Relaxed structures from a DFT study of randomly placed Si atoms on Al sites in RuAl (Pm-3m); 6.1 per 100 lattice sites, or 12% of the Al sites

They can include metastable forms, forms that only their symmetry keeps from distorting, and reference structures, such as a clean host or a free molecule. Many lattices were held, and may come from another functional. Learned potentials proposed many of the starting structures, and made any amorphous part.

A periodic cell (93 Al, 106 Ru and 13 Si atoms), relaxed in PBEsol with the lattice free:
212
Lattice="-0.004 -11.8631 5.938 2.9647 -5.9322 -11.8788 14.8404 2.9718 2.971" pbc="T T T"
Ru 2.961 -5.928 -11.819
Si 4.452 -7.417 -10.398
Ru 5.934 -8.903 -8.963
Ru 2.973 -5.93 -8.972
Ru 3.006 -11.899 -8.867
Ru 3.005 -8.864 -8.937
Ru 5.891 -5.967 -8.932
Ru 8.906 -5.925 -8.905
Ru 11.857 -5.923 -8.913
Al 7.41 -4.443 -7.465
Si 4.46 -13.354 -7.428
Al 4.469 -10.356 -7.435
Al 7.411 -10.394 -7.398
Al 10.365 -10.364 -7.43
Al 4.452 -7.409 -7.395
Al 7.413 -7.411 -7.431
Al 10.374 -7.412 -7.426
Al 13.352 -7.411 -7.429
Al 16.289 -4.474 -7.422
Al 4.464 -4.439 -7.431
Al 10.366 -4.428 -7.419
Al 13.36 -4.44 -7.427
Ru 2.963 -14.834 -5.951
Ru 5.933 -14.774 -5.953
Ru 3.008 -11.899 -5.984
Ru 11.826 -11.896 -5.969
Ru 2.979 -2.96 -5.954
Ru 14.867 -2.922 -5.968
Ru 5.929 -11.921 -5.947
Ru 8.895 -11.919 -5.941
Ru 2.966 -8.903 -5.943
Ru 5.935 -8.901 -5.945
Ru 8.897 -8.894 -5.947
Ru 11.866 -8.899 -5.939
Ru 14.84 -8.896 -5.94
Ru 2.973 -5.931 -5.945
Ru 5.964 -5.896 -5.919
Ru 8.871 -5.893 -5.913
Ru 11.862 -5.926 -5.944
Ru 14.836 -5.929 -5.932
Ru 5.994 -2.963 -5.882
Ru 8.832 -2.962 -5.868
Ru 11.867 -2.959 -5.937
Al 4.483 -16.273 -4.464
Al 7.404 -16.34 -4.469
Si 7.42 -13.339 -4.462
Al 13.339 -13.341 -4.455
Al 4.455 -10.39 -4.459
Al 7.422 -10.359 -4.46
Al 10.376 -10.385 -4.493
Al 16.296 -10.39 -4.455
Al 4.456 -7.408 -4.453
Al 10.376 -7.41 -4.45
Al 13.343 -7.42 -4.451
Al 16.335 -7.41 -4.462
Si 7.417 -4.488 -4.451
Al 1.481 -4.444 -4.455
Al 4.422 -4.442 -4.455
Al 13.354 -4.432 -4.459
Al 16.327 -4.438 -4.465
Al 10.41 -1.471 -4.486
Al 13.337 -1.462 -4.454
Al 4.41 -13.357 -4.427
Al 10.414 -13.343 -4.424
Al 13.343 -10.392 -4.45
Al 7.422 -7.448 -4.447
Al 10.41 -4.434 -4.448
Al 16.328 -1.486 -4.426
Ru 2.931 -14.869 -3
Ru 5.96 -14.8 -3.002
Ru 8.861 -14.798 -3.012
Ru 11.862 -14.828 -2.975
Ru 2.974 -11.865 -2.962
Ru 5.968 -11.894 -3.009
Ru 8.898 -11.855 -2.968
Ru 2.971 -8.898 -2.965
Ru 5.933 -8.898 -2.962
Ru 14.834 -8.893 -2.976
Ru 2.965 -5.931 -2.958
Ru 5.965 -5.898 -2.988
Ru 8.865 -5.892 -2.996
Ru 11.87 -5.927 -2.974
Ru 14.837 -5.928 -2.972
Ru 2.974 -2.96 -2.957
Ru 6.005 -2.962 -3.035
Ru 14.831 -2.963 -2.976
Ru 8.864 -2.925 -3.003
Ru 14.871 -14.784 -2.949
Ru 14.87 -11.899 -2.942
Ru 11.83 -11.826 -2.938
Ru 8.932 -8.928 -2.932
Ru 11.833 -8.929 -2.94
Ru 11.834 -2.922 -2.94
Al 10.359 -13.382 -1.48
Al 4.456 -13.35 -1.483
Al 7.421 -13.345 -1.485
Al 13.309 -13.335 -1.487
Si 16.329 -13.339 -1.489
Al 1.488 -10.373 -1.509
Al 4.457 -10.387 -1.475
Al 7.376 -10.384 -1.48
Si 10.374 -10.387 -1.486
Al 13.391 -10.381 -1.485
Al 16.327 -10.343 -1.49
Al 1.496 -7.417 -1.464
Al 4.451 -7.408 -1.507
Al 7.409 -7.405 -1.477
Al 10.38 -7.372 -1.488
Al 13.346 -7.416 -1.482
Al 16.329 -7.421 -1.489
Al 10.375 -4.467 -1.495
Al 1.497 -4.449 -1.467
Al 4.46 -4.437 -1.518
Al 13.345 -4.437 -1.482
Al 16.322 -4.442 -1.484
Al 1.484 -1.471 -1.513
Al 4.455 -1.484 -1.495
Al 7.384 -1.487 -1.452
Si 10.373 -1.529 -1.496
Al 13.384 -1.471 -1.482
Al 7.409 -4.443 -1.445
Ru 8.969 0.01 -0.071
Ru 11.808 0.009 -0.061
Ru 5.961 -11.894 0.025
Ru 8.894 -11.861 0.003
Ru 14.863 -11.89 -0.026
Ru 2.939 -11.824 0.026
Ru 11.829 -11.823 -0.028
Ru 5.901 -8.864 0.031
Ru 8.927 -8.932 -0.034
Ru 11.835 -8.926 -0.024
Ru 14.83 -8.896 0.01
Ru 8.896 -5.928 0
Ru 11.869 -5.928 0.006
Ru 14.836 -5.925 0.003
Ru 5.904 -2.999 0.022
Ru 14.84 -2.962 0.01
Ru 8.929 -2.929 -0.034
Ru 11.839 -2.926 -0.026
Ru 2.94 -0.035 0.02
Ru 5.933 0.009 -0.007
Ru 14.835 0.008 0.015
Ru 2.972 -8.896 0.065
Ru 3.043 -5.926 0.063
Ru 5.866 -5.929 0.071
Ru 2.967 -2.967 0.053
Al 1.483 -13.375 1.482
Al 4.414 -13.342 1.484
Si 7.428 -13.283 1.486
Si 1.487 -10.373 1.488
Al 4.489 -10.401 1.498
Al 10.365 -10.381 1.498
Al 13.343 -10.383 1.49
Al 16.321 -10.372 1.485
Al 7.424 -10.346 1.491
Si 4.446 -7.465 1.501
Al 1.462 -7.377 1.453
Al 7.451 -7.422 1.452
Al 10.375 -7.423 1.492
Al 13.343 -7.422 1.492
Al 1.458 -4.487 1.488
Al 7.447 -4.451 1.484
Si 4.444 -4.406 1.496
Al 10.376 -4.447 1.489
Al 13.355 -4.445 1.487
Al 4.484 -1.452 1.486
Al 7.421 -1.479 1.472
Al 10.384 -1.473 1.513
Al 13.348 -1.463 1.479
Al 10.386 1.495 1.513
Al 13.358 1.497 1.478
Ru 5.965 -11.891 2.94
Ru 2.942 -11.816 2.947
Ru 3.008 -5.955 2.941
Ru 5.898 -5.954 2.933
Ru 5.9 -3.005 2.944
Ru 8.926 -11.896 2.997
Ru 11.797 -11.856 3.035
Ru 14.825 -11.852 2.958
Ru 2.939 -8.867 2.952
Ru 8.887 -8.902 3.027
Ru 11.839 -8.932 2.99
Ru 14.863 -8.859 2.999
Ru 5.94 -8.839 2.977
Ru 8.852 -5.971 3.004
Ru 14.87 -5.963 3.006
Ru 11.87 -5.926 2.962
Ru 8.894 -2.966 2.966
Ru 11.876 -2.965 2.97
Ru 14.836 -2.956 2.963
Ru 11.878 0.007 2.961
Ru 14.879 0.046 2.994
Al 7.377 -10.408 4.449
Al 4.447 -7.414 4.443
Al 1.489 -10.405 4.497
Al 4.446 -10.371 4.451
Al 13.384 -10.372 4.457
Si 10.372 -10.327 4.451
Si 7.403 -7.414 4.457
Al 10.414 -7.385 4.455
Al 13.319 -7.408 4.462
Al 10.379 -4.453 4.453
Al 13.368 -4.453 4.464
Al 13.371 -1.478 4.462
Ru 8.889 -8.9 5.881
Ru 11.838 -8.93 5.923
Ru 14.865 -8.855 5.912
Ru 5.932 -8.842 5.937
Ru 11.868 -5.928 5.949
Ru 14.914 -5.928 5.947
Al 7.419 -10.377 7.404
Al 13.367 -7.416 7.384

A periodic cell (93 Al, 106 Ru and 13 Si atoms), relaxed in PBEsol with the lattice free:
212
Lattice="-2.9671 5.9412 -11.8681 2.9677 -11.8836 -5.9349 -14.8332 -2.9695 -0.0002" pbc="T T T"
Ru -0.008 -5.942 -17.798
Al -13.335 -7.43 -16.369
Al -7.416 -7.389 -16.385
Al -10.372 -7.423 -16.321
Al -4.465 -7.426 -16.331
Al -4.464 -4.492 -16.284
Al -7.413 -4.437 -16.276
Al -1.494 -4.443 -16.313
Ru -5.872 -2.9 -14.852
Ru -11.895 -8.88 -14.809
Ru -8.834 -8.907 -14.844
Ru -14.797 -5.977 -14.808
Ru -11.899 -5.97 -14.81
Ru -8.863 -5.97 -14.811
Ru -5.972 -5.974 -14.815
Ru -2.965 -5.943 -14.85
Ru 0.031 -5.905 -14.808
Ru -14.835 -2.97 -14.844
Ru -11.824 -2.935 -14.81
Ru -8.931 -2.938 -14.814
Ru -3.031 -2.907 -14.841
Al -10.376 -10.381 -13.354
Al -10.374 -7.431 -13.395
Si -7.423 -7.43 -13.351
Al -4.425 -7.429 -13.363
Al -1.478 -7.421 -13.351
Al -10.381 -4.501 -13.351
Al -4.458 -4.49 -13.36
Al -13.335 -4.419 -13.35
Al -7.416 -4.411 -13.358
Al -1.531 -4.447 -13.36
Al -16.321 -1.493 -13.359
Al -7.418 -1.507 -13.354
Al -1.45 -1.49 -13.361
Si -7.418 1.476 -13.358
Al -4.429 1.518 -13.364
Al -13.341 -10.423 -13.347
Si -13.343 -7.428 -13.344
Al -13.374 -1.51 -13.348
Si -10.382 -1.467 -13.348
Si -4.458 -1.478 -13.304
Ru -11.858 -8.856 -11.867
Ru -8.906 -8.85 -11.865
Ru -5.962 -8.878 -11.903
Ru -2.975 -8.912 -11.863
Ru 0 -8.911 -11.862
Ru -14.798 -5.969 -11.906
Ru -11.859 -5.997 -11.866
Ru -8.898 -5.996 -11.867
Ru -5.975 -5.969 -11.905
Ru -2.968 -5.946 -11.86
Ru 0.032 -5.914 -11.904
Ru -14.836 -2.971 -11.86
Ru -11.83 -2.934 -11.902
Ru -8.93 -2.936 -11.902
Ru -5.909 -2.943 -11.9
Ru -2.997 -2.943 -11.905
Ru -14.792 0.033 -11.9
Ru -11.83 0.032 -11.893
Ru -8.927 0.032 -11.894
Ru -5.951 0.01 -11.934
Ru -2.998 -0.029 -11.903
Ru -14.791 2.944 -11.895
Ru -11.864 2.911 -11.851
Ru -8.905 2.911 -11.859
Ru -5.974 2.937 -11.903
Ru -2.968 2.97 -11.866
Al -13.349 -10.394 -10.383
Al -10.373 -10.419 -10.392
Al -7.411 -10.388 -10.418
Al -4.453 -10.396 -10.414
Al -13.381 -7.426 -10.354
Si -10.376 -7.428 -10.393
Al -4.458 -7.444 -10.373
Al -1.485 -7.435 -10.376
Al -13.338 -4.459 -10.399
Al -7.423 -4.455 -10.407
Al -4.458 -4.458 -10.402
Al -1.48 -4.455 -10.398
Al -10.381 -4.426 -10.406
Al -16.316 -1.479 -10.4
Al -13.338 -1.475 -10.397
Al -10.379 -1.501 -10.365
Al -7.421 -1.477 -10.401
Al -4.458 -1.479 -10.361
Al -1.486 -1.496 -10.399
Al -16.313 1.492 -10.386
Si -10.381 1.485 -10.391
Al -7.394 1.486 -10.358
Al -4.459 1.48 -10.397
Al -4.458 4.46 -10.395
Al -7.376 -7.438 -10.344
Al -13.376 1.496 -10.344
Ru -11.868 -11.881 -8.904
Ru -8.857 -11.851 -8.875
Ru -11.825 -8.881 -8.942
Ru -8.897 -8.911 -8.911
Ru -0.03 -8.946 -8.866
Ru -11.827 -5.969 -8.939
Ru -8.935 -5.972 -8.945
Ru -5.931 -5.938 -8.904
Ru -2.975 -5.944 -8.905
Ru 0.001 -5.95 -8.901
Ru -14.831 -2.971 -8.906
Ru -11.87 -2.971 -8.906
Ru -8.89 -2.973 -8.906
Ru -5.943 -2.978 -8.907
Ru -2.963 -2.981 -8.903
Ru -0.003 -2.967 -8.901
Ru -14.831 -0.001 -8.903
Ru -11.836 0.041 -8.943
Ru -8.927 0.038 -8.94
Ru -5.942 0.001 -8.902
Ru -2.962 0.004 -8.905
Ru -8.967 2.977 -8.913
Ru -5.936 2.975 -8.906
Ru -2.971 2.971 -8.906
Ru -5.924 -11.826 -8.842
Ru -5.931 -8.975 -8.842
Ru -2.98 -8.984 -8.83
Al -4.452 -1.491 -7.452
Al -10.369 -13.366 -7.418
Al -10.411 -10.395 -7.421
Si -7.465 -10.391 -7.425
Si -4.442 -10.402 -7.416
Si -1.439 -10.399 -7.419
Al 1.503 -10.401 -7.417
Al -13.347 -7.437 -7.423
Al -10.371 -7.434 -7.385
Al -7.414 -7.401 -7.426
Al -4.448 -7.406 -7.41
Al -1.492 -7.407 -7.447
Al 1.48 -7.428 -7.418
Al -13.342 -4.463 -7.424
Al -10.38 -4.459 -7.423
Al -7.415 -4.458 -7.415
Al -4.445 -4.455 -7.405
Al -1.49 -4.464 -7.404
Al -13.343 -1.475 -7.427
Al -10.379 -1.479 -7.426
Al -7.415 -1.48 -7.419
Al -1.491 -1.487 -7.412
Al -10.389 1.463 -7.382
Al -7.422 1.489 -7.418
Al -4.455 1.481 -7.409
Al -1.493 1.479 -7.409
Ru -8.86 -11.855 -5.953
Ru -0.033 -11.852 -5.963
Ru -5.927 -11.825 -5.985
Ru -2.979 -11.815 -5.997
Ru -5.925 -8.977 -5.988
Ru -8.857 -8.945 -5.961
Ru -2.947 -8.944 -5.951
Ru -11.868 -11.882 -5.93
Ru -11.867 -8.911 -5.932
Ru -0.063 -8.915 -5.925
Ru -2.939 -5.982 -5.891
Ru -0.024 -5.974 -5.896
Ru -11.869 -5.947 -5.934
Ru -8.893 -5.94 -5.929
Ru -5.931 -5.943 -5.929
Ru -14.832 -2.967 -5.933
Ru -11.864 -2.964 -5.935
Ru -8.891 -2.967 -5.93
Ru 0 -2.978 -5.937
Ru -5.908 -2.938 -5.888
Ru -3.002 -2.942 -5.895
Ru -14.829 0.002 -5.932
Ru -11.869 0.001 -5.934
Ru -8.89 -0.002 -5.928
Ru -5.908 -0.04 -5.891
Ru -2.999 -0.037 -5.895
Al -7.408 -7.424 -4.483
Al -4.485 -7.442 -4.453
Si -1.492 -7.432 -4.503
Al -10.375 -4.462 -4.477
Al -4.446 -4.508 -4.465
Al -4.462 1.516 -4.47
Al -10.367 -10.391 -4.447
Al -7.408 -10.408 -4.405
Al -13.355 -7.432 -4.437
Al -10.369 -7.428 -4.447
Al 1.513 -7.444 -4.445
Al -13.341 -4.455 -4.446
Al -7.411 -4.457 -4.433
Al -1.493 -4.427 -4.441
Al -13.337 -1.488 -4.432
Al -10.377 -1.477 -4.436
Al -7.45 -1.482 -4.414
Si -4.456 -1.482 -4.438
Al -1.461 -1.49 -4.436
Al -1.497 1.479 -4.443
Ru -0.072 -6.011 -2.972
Ru -14.837 -2.967 -2.966
Ru -5.874 -2.965 -2.969
Ru -3.036 -2.977 -2.965
Ru 0.002 -2.976 -2.968
Ru -3.036 -0.013 -2.973
Ru -2.941 -5.969 -2.941
Ru -11.829 -5.91 -2.937
Ru -8.892 -5.948 -2.906
Ru -5.926 -5.938 -2.906
Ru -11.829 -2.999 -2.933
Ru -8.928 -2.997 -2.936
Ru -5.917 0.021 -2.937
Al -13.381 -4.453 -1.48
Si -10.369 -4.464 -1.48
Al -7.408 -4.418 -1.519
Al -10.365 -1.483 -1.471
Al -7.416 -1.523 -1.48
Al -1.503 -1.487 -1.487
Al -4.469 -1.484 -1.442

A periodic cell (93 Al, 106 Ru and 13 Si atoms), relaxed in PBEsol with the lattice free:
212
Lattice="-0.0021 -5.9323 11.8677 -8.9045 8.9052 5.9389 -11.8752 -8.9078 -2.9694" pbc="T T T"
Al -13.369 -7.469 -1.516
Al -10.441 -7.421 -1.446
Ru -5.902 -2.943 -0.083
Ru -11.951 -8.906 0.047
Ru -14.817 -5.991 0.019
Ru -8.877 -5.967 -0.03
Ru -11.938 -5.932 -0.017
Ru -8.868 -2.942 -0.017
Al -1.501 -1.474 1.444
Si -13.316 -7.376 1.471
Al -10.373 -7.424 1.47
Al -10.391 -4.461 1.464
Al -16.32 -4.435 1.477
Al -13.369 -4.436 1.513
Al -7.406 -4.445 1.468
Al -4.461 -4.433 1.508
Al -13.364 -1.488 1.482
Al -10.387 -1.492 1.472
Al -7.397 -1.483 1.516
Al -4.446 -1.477 1.486
Al -4.444 1.466 1.453
Ru -11.952 -8.908 2.907
Ru -14.848 -6.02 2.904
Ru -11.902 -5.971 2.934
Ru -8.933 3 2.936
Ru -8.917 -8.908 2.967
Ru -8.912 -5.929 2.96
Ru -5.938 -5.93 2.965
Ru -17.821 -2.971 2.966
Ru -14.847 -2.97 2.966
Ru -11.871 -2.97 2.962
Ru -8.9 -2.976 2.957
Ru -5.909 -2.939 2.989
Ru -2.965 -2.888 3.019
Ru -14.879 0.032 2.998
Ru -11.873 0.002 2.962
Ru -8.896 0.005 2.962
Ru -5.861 0.001 3.015
Ru -17.821 0.061 2.969
Ru -5.908 2.93 2.99
Ru -2.97 0.007 3.082
Al -10.406 -10.39 4.447
Al -10.401 -7.429 4.437
Al -16.325 -4.466 4.438
Al -13.364 -4.465 4.436
Al -10.393 -4.456 4.445
Al -4.437 -4.474 4.427
Al -16.339 -1.51 4.443
Al -10.385 -1.48 4.449
Si -16.327 1.491 4.447
Al -13.322 1.463 4.448
Al -10.395 1.499 4.448
Al -7.451 1.486 4.446
Si -4.489 1.53 4.443
Si -13.36 4.411 4.45
Al -7.431 4.451 4.44
Al -13.368 -10.394 4.473
Al -13.37 -7.436 4.464
Al -7.418 -7.409 4.455
Al -7.411 -4.447 4.456
Al -19.307 -1.468 4.454
Al -13.363 -1.475 4.45
Al -7.438 -1.483 4.456
Si -4.495 -1.532 4.456
Si -1.452 -1.531 4.456
Al -10.365 4.464 4.48
Ru -2.966 -0.008 5.806
Ru -14.842 -8.911 5.932
Ru -11.874 -8.909 5.928
Ru -8.905 -8.908 5.936
Ru -14.843 -5.939 5.926
Ru -11.875 -5.94 5.929
Ru -8.906 -5.939 5.933
Ru -17.821 -2.968 5.933
Ru -14.842 -2.966 5.932
Ru -11.876 -2.969 5.932
Ru -8.899 -2.969 5.936
Ru -5.875 -2.972 5.943
Ru -2.995 -2.931 5.909
Ru -0.033 -2.935 5.911
Ru -17.787 0.03 5.895
Ru -14.879 0.041 5.904
Ru -11.872 0.005 5.941
Ru -8.9 0.002 5.94
Ru -5.865 -0.003 5.873
Ru -5.908 2.938 5.908
Ru -14.842 2.978 5.886
Ru -11.909 3.013 5.911
Ru -8.905 2.973 5.939
Ru -11.949 5.937 5.871
Ru -8.912 5.944 5.942
Ru -11.841 -11.912 5.971
Ru -5.899 -5.891 5.976
Al -13.36 -10.408 7.377
Al -10.383 -10.356 7.435
Al -4.485 -7.455 7.401
Al -16.322 -7.43 7.421
Al -13.358 -7.428 7.424
Al -10.389 -7.427 7.427
Al -7.402 -7.419 7.396
Al -13.36 -4.454 7.417
Al -10.383 -4.457 7.424
Al -7.444 -4.462 7.427
Si -4.451 -4.458 7.42
Al -16.331 -4.449 7.417
Al -1.456 -4.413 7.418
Al -19.271 -1.47 7.41
Al -16.329 -1.476 7.415
Al -13.367 -1.474 7.415
Al -10.389 -1.482 7.423
Al -7.402 -1.485 7.408
Al -4.441 -1.444 7.432
Al -13.366 1.494 7.413
Al -10.394 1.495 7.416
Al -7.408 1.481 7.409
Al -4.447 1.472 7.436
Al -10.408 4.475 7.422
Al -7.424 4.456 7.42
Al -16.325 1.49 7.451
Ru -11.873 -11.871 8.902
Ru -8.91 -11.933 8.896
Ru -14.813 -8.944 8.929
Ru -11.905 -8.947 8.932
Ru -8.866 -8.876 8.923
Ru -8.867 -5.969 8.934
Ru -5.905 -5.971 8.935
Ru -2.998 -5.964 8.871
Ru -17.814 -5.938 8.903
Ru -14.849 -5.937 8.902
Ru -11.869 -5.935 8.898
Ru -17.818 -2.966 8.906
Ru -14.844 -2.965 8.909
Ru -11.876 -2.968 8.908
Ru -8.901 -2.966 8.905
Ru -5.903 -3.01 8.859
Ru -3.001 -3.012 8.859
Ru -14.839 0.002 8.912
Ru -11.883 0.009 8.91
Ru -8.898 0.003 8.905
Ru -5.943 -0.004 8.902
Ru -11.874 2.979 8.901
Ru -8.905 2.976 8.904
Ru -5.94 2.969 8.904
Ru -8.944 5.974 8.924
Ru -5.896 -8.873 9.001
Si -13.359 -10.401 10.385
Al -10.349 -10.394 10.381
Al -7.454 -10.388 10.38
Al -16.331 -7.424 10.392
Al -13.359 -7.392 10.384
Al -10.424 -7.428 10.388
Si -7.455 -7.419 10.385
Si -4.403 -7.377 10.367
Al -19.308 -4.457 10.354
Al -16.338 -4.454 10.397
Al -10.382 -4.451 10.394
Al -1.524 -4.451 10.38
Al -13.355 -4.448 10.395
Al -7.413 -4.422 10.385
Al -4.451 -4.425 10.416
Al -16.337 -1.49 10.395
Al -13.343 -1.472 10.403
Al -10.39 -1.475 10.365
Al -7.424 -1.486 10.392
Al -4.449 -1.497 10.384
Al -13.346 1.493 10.41
Al -10.398 1.491 10.368
Al -7.434 1.482 10.399
Al -10.399 4.428 10.398
Al -7.438 4.457 10.393
Ru -14.815 -8.947 11.831
Ru -11.902 -8.947 11.835
Ru -8.865 -5.961 11.842
Ru -5.94 -6.006 11.808
Ru -2.997 -5.96 11.84
Ru -17.856 -5.905 11.91
Ru -14.848 -5.941 11.874
Ru -11.874 -5.93 11.874
Ru -17.851 -2.992 11.91
Ru -14.842 -2.96 11.874
Ru -5.939 -2.975 11.872
Ru -11.846 -2.931 11.907
Ru -8.928 -2.937 11.899
Ru -2.93 -2.938 11.909
Ru -14.842 0.002 11.874
Ru -8.97 0.006 11.937
Ru -5.937 0 11.864
Ru -8.942 2.934 11.905
Ru -11.877 2.983 11.945
Ru -11.803 0.012 11.954
Al -16.292 -4.444 13.328
Al -13.397 -1.467 13.343
Al -16.333 -7.416 13.352
Al -10.388 -4.477 13.352
Al -7.408 -4.461 13.35
Si -19.304 -4.45 13.361
Al -13.361 -4.439 13.363
Al -16.322 -1.481 13.373
Si -10.399 -1.525 13.361
Al -7.394 -1.479 13.357
Al -4.48 -1.495 13.361
Si -10.402 1.543 13.374
Al -7.397 1.486 13.361
Ru -20.751 -5.9 14.8
Ru -11.882 -2.889 14.835
Ru -11.882 0.009 14.844
Ru -8.991 0.01 14.765
Ru -5.942 0.003 14.842
Ru -8.917 2.967 14.842
Ru -14.844 -2.954 14.894
Al -10.37 1.488 16.342
Al -7.435 1.453 16.315
